Computed values

insertion MoBr$_{4}$(g) + SiCl$_{2}$(g) → Mo(SiBrCl$_{2}$)Br$_{3}$(g) / ωB97X-D3(BJ) / bond length r(Mo–Br) (reactant 1, reacting bond) 2.36 Å / MBO(Mo–Br) for the reacting bond in the first reactant 1.17 / atomic charge of Mo in the first reactant from Hirshfeld population analysis 0.49 e
intermediate of the gas-phase abstraction MoO2Br2 + GeH3 → MoO2Br + GeH3Br, doublet, with both the old and the new bonds, off the path / ωB97X-D3(BJ) / Mo–Br distance (bond broken in the reaction) 2.58 Å / Mo–Br Mayer BO (bond cleaved in the reaction) 0.55 / d(Ge–Br) for the bond formed by the reaction 2.38 Å / Ge–Br Mayer BO (bond made in the reaction) 0.77